With LDA, we obtain for Hg4 S3 Te1 (space group P-43m) (remark: doubtful: it includes the strain energy of another functional's geometry) a formation energy of -0.2 eV per atom.
Calculations on full-Heusler TiFe₂Si with SCAN yield a formation energy of -0.7 eV per atom.
With HSE06, we obtain for Br1 Cl1 F2 Pd1 Rb2 (space group Amm2) a formation energy of -1.9 eV per atom.
Calculations on Ca1 Ga1 La1 Pd1 (space group F-43m) with PBEsol yield a formation energy of -0.6 eV per atom.
With PBEsol, we obtain for Ca2SiF8 (space group C2/m) a formation energy of -3.6 eV per atom.
With LDA, we obtain for CsBaCO3F (space group P-6m2) (remark: doubtful: it includes the strain energy of another functional's geometry) a formation energy of -2.6 eV per atom.
Calculations on As2 Na2 Th1 (space group P-3m1) with r2SCAN yield a formation energy of -1.1 eV per atom.
With MACE-MPA-0 (machine-learned potential), we obtain for Mg3 Mn1 Y2 (space group P4/mmm) a formation energy of 0.1 eV per atom.
With r2SCAN+rVV10, we obtain for Au1 Co2 Mn1 N1 (space group P4/mmm) a formation energy of -0.2 eV per atom.
With HSE06, we obtain for Pb4 S1 Se2 Te1 (space group Cmmm) a formation energy of -0.6 eV per atom.
Calculations on Cs2 K1 Rb1 Se2 (space group P-4m2) with MACE-MPA-0 (machine-learned potential) yield a formation energy of -1.1 eV per atom.
With rev-vdW-DF2, we obtain for Pb1 S2 Sn1 (space group Pmc2₁) a formation energy of -0.6 eV per atom.
Calculations on strontium metaphosphate (SrP₂O₆) (space group P-31m) with HSE06 (remark: doubtful: it includes the strain energy of another functional's geometry) yield a formation energy of -2.5 eV per atom. When SrP2O6 (phase not stated) is measured, the formation enthalpy is -587.5 kcal/mol (derived from vapour pressure data, Knudsen effusion).
With r2SCAN+D3(BJ)-ATM, we obtain for Br4 Cd1 Li2 (space group P-42m) a formation energy of -1.6 eV per atom.
With r2SCAN, we obtain for B4 Ni1 Ti1 (space group Cmmm) a formation energy of -0.5 eV per atom.
Calculations on Ag2 Au1 Te4 Ti1 Tl1 (space group P-42m) with LDA (remark: doubtful: it includes the strain energy of another functional's geometry) yield a formation energy of -0.2 eV per atom.